Simulation summary

| compound | space group | system | functional | result | lab value |
|---|---|---|---|---|---|
| cubic Fe | Fm-3m, cubic | - | PET-OMat-S (machine-learned potential) | bulk modulus 107 GPa | Fe (Im-3m): bulk modulus 170 GPa (293 K) |
| orthorhombic SrTiO3 | Amm2, orthorhombic | -0.8% uniaxial strain along [100] | r²SCAN | static dielectric constant 164.1 | unstrained SrTiO3 (cubic, Pm-3m): static permittivity 300 |